First-principles data

a-Hf–La–Si–O (21.1 at.% Hf, 10.5 at.% La, 3.5 at.% Si and 64.9 at.% O) | r2SCAN+rVV10 (remark: a learned potential made the glass) | optical dielectric constant 4.10 | ε_static 19.5
a-Si–Sr–O–N (32.1 at.% Si, 7.5 at.% Sr, 37.4 at.% O and 22.9 at.% N) | r2SCAN+rVV10 (remark: a learned potential made the glass) | minimum thermal conductivity κ_min at 300 K from the Cahill model 1.2 W/(m·K) | high-temperature amorphous limit of thermal conductivity (Cahill–Pohl) 1.4 W/(m·K) | compressional wave velocity 6.57 km/s | transverse sound velocity vt 3.75 km/s
FeSiB metallic glass (atomic ratio Fe:Si:B = 83:7:10) | r²SCAN (remark: a learned potential made the glass) | specific heat capacity in the harmonic approximation at 500 K 0.481 J/g·K | specific heat capacity in the harmonic approximation at 600 K 0.488 J/g·K
a-Si–B–O–N (39.2 at.% Si, 2.5 at.% B, 10.5 at.% O and 47.8 at.% N) | r2SCAN with HSE06's shift (remark: a learned potential made the glass) | computed optical band gap Eg from the Tauc plot 4.695 eV | index of refraction (n) for 633 nm light 1.950